crystal & case & functional & result \\
\hline
fluorinated ($\bar{1}$11) surface of monoclinic ZrO$_{2}$ with 18.0 fluorine atoms per square nanometer & recoil ejection of F from the surface, 8.559 eV recoil of the topmost F atom (1 F-Zr bond to the surface) at 25° to the outward normal, random open azimuth, 1.33 nm² supercell, 0 K, one trajectory & r2SCAN molecular dynamics & magnetic moment from the spin density inside the F's atomic spheres at a simulation time of 6.96 fs 0.00 μB; magnetic moment from the spin density inside the F's atomic spheres at a simulation time of 13.69 fs 0.00 μB; magnetic moment from the spin density inside the F's atomic spheres at a simulation time of 22.81 fs 0.00 μB; magnetic moment from the spin density inside the F's atomic spheres at a simulation time of 34.98 fs 0.29 μB; magnetic moment from the spin density inside the F's atomic spheres at a simulation time of 48.66 fs 0.42 μB \\
Si(110) surface capped with one H per outermost atom and then modified by adding HF at an areal density of 4.8 nm⁻² & recoil ejection of F from the surface, single trajectory, topmost F bonded to 1 surface Si atom and given 8.576 eV of kinetic energy along the outward normal, 1.25 nm² supercell, T = 0 K & r2SCAN molecular dynamics & magnetic moment from the spin density inside the F's atomic spheres at a simulation time of 6 fs 0.00 μB; magnetic moment from the spin density inside the F's atomic spheres at a simulation time of 13.03 fs 0.00 μB; magnetic moment from the spin density inside the F's atomic spheres at a simulation time of 20.03 fs 0.00 μB; magnetic moment from the spin density inside the F's atomic spheres at a simulation time of 30.53 fs 0.43 μB; magnetic moment from the spin density inside the F's atomic spheres at a simulation time of 41.03 fs 0.52 μB; magnetic moment from the spin density inside the F's atomic spheres at a simulation time of 54.53 fs 0.56 μB \\